DFT results

Experimentally, Sn (I41/amd) has a bulk modulus of 52.3 GPa. GFN1-xTB (tight binding) gives elemental tin (Sn) [#139] a compression modulus of 52 GPa.
PBE+SOC gives zinc-blende Si0.5Ge0.5 [#216] (remark: doubtful: it includes the strain energy of another functional's geometry) an energy per atom referenced to the Cm structure of 15.14 meV/atom.
EAM (force field) gives NiW3 [#225] a G_Hill of 116.9 GPa, an isotropic Young's modulus in the Voigt–Reuss–Hill (VRH) scheme of 301.3 GPa, an elastic constant C11 of 368.9 GPa, an elastic constant C12 of 171.7 GPa, an elastic constant C44 of 131.0 GPa and an isotropic Poisson ratio (VRH) of 0.288.
HSE gives Hf3Nb2Cr3N8 [#6] a maximum local spin moment of 2.338 Bohr magnetons.
GGA-PBEsol gives Pb2SnTiO6 [#99] a me* of 0.49 m0.
PBE+D2 gives Cu2GaAlO4 [P2/m] (at 10 GPa) a calculated smallest valence-to-conduction band gap at the same k-point of 1.524 eV.
LDA gives a sheet of SnS an E_vac − E_CBM of 3.41 eV.
r²SCAN gives HfSnSe4 [P-4m2] a density of states N(E) averaged over approximately EF ± 0.2 eV of 0.148 states/eV per atom.
GGA-PBE predicts that Pt3NiSi4 [#26] (biaxially strained by +1.5% in the (001) plane, cell otherwise fixed) (remark: doubtful) has a ΔE vs. the undeformed cell of 7.545 meV/atom.
Measurements on ZnS (F-43m) find a band gap of 3.66 eV (zincblende, 300 K). HSE predicts that cubic zinc monosulfide has a calculated smallest valence-to-conduction band gap at the same k-point of 3.161 eV.
GFN1-xTB (tight binding) gives ordered Si0.5Ge0.25Sn0.25 [#25] ((001)-plane biaxial strain: +3%) a mean atomic volume of 25.2 Å^3/atom.
rev-vdW-DF2 predicts that silver aluminum ditelluride (AgAlTe2) [#38] (at 0.5 GPa) has a density of states N(E) averaged over approximately EF ± 0.2 eV of 0.242 states/eV per atom and a ⟨vF⟩ of 9.032 10⁵ m/s.